Nb2O5 (Pmm2), -0.5% biaxial strain in the (010) plane / PBEsol / mean electron mass: 0.55 m_e; vs experiment: Nb2O5 (α): electron mass = 4 m_e (oxygen-deficient, n-type, Seebeck effect)
cubic perovskite O$_3$PbSn / LDA / mean electron mass: 0.25 m_e